DFT results

Compound	Symmetry	System	Functional	Result
Hf4N3	No. 139	constrained to the Nb4N3 lattice	MS2	density of states within about 0.2 eV of the Fermi level 0.438 states/eV per atom
Mg3SSe2	No. 71	-	SCAN	calculated band gap 2.62 eV
HgNaRb2F6	No. 225	-	PET-MAD-S 1.6 (machine-learned potential)	longitudinal speed of sound in a polycrystal 3.624 km/s; transverse speed of sound in a polycrystal 1.894 km/s; elastic Debye temperature 245.9 K
Al2AgNaS2Te2	No. 5	-	DFT-PBEsol	formation energy -0.70 eV per atom